Simulation summary

Task: estimate the PET-OMat-S (machine-learned potential) result for D019 GaFe₃ (ε_biax = +1.6% in the (101̄0) plane, all other strains zero) (remark: without LO-TO splitting).
Answer: top optical phonon 271 cm⁻¹